First-principles data

TASK run on an O vacancy with added N near the interface of amorphous Al2O3 on monolayer MoS2, 1.5 Å into the amorphous Al2O3 from interface 1 (remark: one site in one model; shallow levels aren't counted; includes a wider rearrangement of the stack; the defect moves or rebonds away from this site; its depth differs with its charge) finished: stable charge with the Fermi level at the VBM of monolayer MoS2 = 2 e, stable charge with the Fermi level at the CBM of monolayer MoS2 = -1 e
TASK run on O vacancy near the a-SiO2/monolayer-MoS2 interface, d = 7.5 Å from interface 1 into a-SiO2, local coordination 2 × Si (remark: one site in one model; shallow levels aren't counted; includes a wider rearrangement of the stack) finished: stable charge with the Fermi level at the VBM of monolayer MoS2 = 2 e, stable charge with the Fermi level at the CBM of monolayer MoS2 = 0.00 e